{"formula": "monoclinic hafnium oxide", "sg": "P21/c", "case": "interstitial silver, charge +2, spin 1/2, about Ci symmetry, nucleus: Hf with 7 O at 2.03 to 2.25 Å and 1 Ag at 2.59 Å, 2.59 Å from the atom with the most spin, mean of 2 alike", "xc": "PBEsol on HSE06 geometries", "remark": "hardly checked against measurements for such a metal; the isotropic part lacks core polarization", "A_iso(¹⁷⁷Hf) [MHz]": -6.83, "¹⁷⁷Hf dipolar HFC A_dip (A∥ = A_iso + 2A_dip) [MHz]": -0.33}
{"formula": "zircon-type hafnium silicate", "case": "complex formed by a hafnium-site vacancy and a silicon-on-hafnium antisite defect, charge -1, spin 1/2, about C1 symmetry, nucleus: Hf with 8 O at 1.98 to 2.36 Å, 2.36 Å from the atom with the most spin", "xc": "hybrid DFT (HSE06)", "remark": "the isotropic part lacks core polarization", "A_iso(¹⁷⁷Hf) [MHz]": -11.9, "¹⁷⁷Hf dipolar HFC A_dip (A∥ = A_iso + 2A_dip) [MHz]": -0.49}